Compound & Space group & Functional & Result \\
\hline
trigonal S1 Sb2 Y3 & P$\bar{3}$m1 & MACE-MPA-0 (machine-learned potential) & elastic constant C44 55.56 GPa; Poisson's ratio (Hill average) 0.254; longitudinal speed of sound in a polycrystal 4.516 km/s; transverse speed of sound in a polycrystal 2.593 km/s; elastic Debye temperature 286.0 K \\
rhombohedral Br6 K1 Na1 Pb1 Sn1 & R3 & PET-OMat-S (machine-learned potential) & elastic constant C44 7.55 GPa; highest zone-centre vibration of the computed cell 140.1 cm⁻¹; energy of mixing from KNaPb2Br6 and KNaSn2Br6 in the R3 structure 1.400 meV/atom; Poisson's ratio (Hill average) 0.373; longitudinal speed of sound in a polycrystal 2.423 km/s; transverse speed of sound in a polycrystal 1.089 km/s \\
rhombohedral Au2 La1 Pd1 & R3m & SevenNet-l3i5 (machine-learned potential) & elastic constant C44 13.69 GPa; Poisson's ratio (Hill average) 0.418; longitudinal speed of sound in a polycrystal 2.906 km/s; transverse speed of sound in a polycrystal 1.089 km/s; elastic Debye temperature 129.8 K \\
cubic Au1 Cu1 Sr2 & Fm$\bar{3}$m & PBEsol & elastic constant C44 20.60 GPa; Drude plasma energy (mean over directions) 5.636 eV; resistivity times mean free path, ρλ (mean over directions) 10.61 10⁻¹⁶ Ω m²; Poisson's ratio (Hill average) 0.289; longitudinal speed of sound in a polycrystal 3.068 km/s; transverse speed of sound in a polycrystal 1.672 km/s \\
tetragonal Cu1 Mg4 Ni1 & I422 & PET-OMat-S (machine-learned potential) & elastic constant C44 30.94 GPa; Poisson's ratio (Hill average) 0.303; longitudinal speed of sound in a polycrystal 5.142 km/s; transverse speed of sound in a polycrystal 2.735 km/s; elastic Debye temperature 350.6 K \\
trigonal Ca2 Ga2 Se5 & P$\bar{3}$m1 & PET-MAD-S 1.6+D3(BJ) (machine-learned potential) & elastic constant C44 14.61 GPa; Poisson's ratio (Hill average) 0.277 \\
tetragonal As1 Cu1 Na1 O4 & I$\bar{4}$ & MACE-MPA-0 (machine-learned potential) & elastic constant C44 14.60 GPa; Poisson's ratio (Hill average) 0.334; longitudinal speed of sound in a polycrystal 4.122 km/s; transverse speed of sound in a polycrystal 2.058 km/s; elastic Debye temperature 280.5 K \\
IrSb & P63/mmc & PET-OMAD-S (machine-learned potential) & elastic constant C44 73.25 GPa; Poisson's ratio (Hill average) 0.331; longitudinal speed of sound in a polycrystal 4.353 km/s; transverse speed of sound in a polycrystal 2.187 km/s; elastic Debye temperature 272.1 K \\
tetragonal Ag1 Ca1 Cd1 Si2 & I$\bar{4}$m2 & MACE-MPA-0 (machine-learned potential) & elastic constant C44 28.03 GPa; Poisson's ratio (Hill average) 0.312; longitudinal speed of sound in a polycrystal 4.575 km/s; transverse speed of sound in a polycrystal 2.393 km/s; elastic Debye temperature 291.4 K \\
cubic Au1 Ca1 In1 La1 & F$\bar{4}$3m & vdW-DF-cx & elastic constant C44 29.60 GPa; Poisson's ratio (Hill average) 0.343; longitudinal speed of sound in a polycrystal 3.300 km/s; transverse speed of sound in a polycrystal 1.614 km/s; elastic Debye temperature 180.9 K \\
tetragonal Nb4 Ta3 Ti1 & P4/mmm & PET-OMat-S (machine-learned potential) & elastic constant C44 10.18 GPa; Poisson's ratio (Hill average) 0.451; longitudinal speed of sound in a polycrystal 4.106 km/s; transverse speed of sound in a polycrystal 1.225 km/s; elastic Debye temperature 158.2 K \\
tetragonal As1 In2 Li1 S2 & I$\bar{4}$m2 & PET-OMat-S (machine-learned potential) & elastic constant C44 25.13 GPa; Poisson's ratio (Hill average) 0.282; longitudinal speed of sound in a polycrystal 3.992 km/s; transverse speed of sound in a polycrystal 2.201 km/s; elastic Debye temperature 248.5 K \\